Calculated properties

Compound & Space group & Theory & Result \\
\hline
CuF$_{4}$V & P2$_{1}$2$_{1}$2 & r²SCAN+U & volumetric mass density 4.42 g/cm³; energy relative to competing phases 121 meV/atom; electronic DOS g(E$_{F}$) 0.57 per eV per atom \\
Fe$_{3}$SiTi$_{2}$ & P6$_{3}$/mmc & DFT-r2SCAN & volumetric mass density 6.25 g/cm³; energy relative to competing phases -46 meV/atom; cohesive energy per atom 5.16 eV atom⁻¹; electronic DOS g(E$_{F}$) 0.36 per eV per atom \\
B$_{2}$S$_{2}$Se & I$\bar{4}$2d & r²SCAN+rVV10 & volumetric mass density 2.85 g/cm³; energy relative to competing phases -5 meV/atom; cohesive energy per atom 4.69 eV atom⁻¹ \\
CrF$_{7}$Sn & P2/c & r²SCAN+U+rVV10 & volumetric mass density 4.95 g/cm³ \\